Computed values

| formula | symmetry | case | method | remark | result | expt. |
|---|---|---|---|---|---|---|
| chalcopyrite ZnGeAs2 | I-42d, #122 | ε = -3% along [100], all other strain components zero | DD-r2SCANH | - | theoretical minimum direct band gap 1.061 eV | unstrained ZnGeAs2 (I-42d): band gap 1.15 eV |
| Au2 Br1 I1 | P42cm, #101 | - | PBEsol+D3(BJ) | - | theoretical minimum direct band gap 1.115 eV | - |
| Cu2InAlS4 | I-42m | -3% uniaxial strain along [001] | hybrid DFT (HSE06) | - | theoretical minimum direct band gap 1.750 eV; E(ε) − E(0) 2.998 meV per atom; uniaxial tensile stress (negative in compression) -1.562 GPa | - |
| Sc2Se3 | Pnma | - | DFT (LDA) | doubtful: the gap is so narrow that the bands may be crossed or inverted | theoretical minimum direct band gap 0.136 eV | Sc2Se3 (Fddd): band gap 2.13 eV |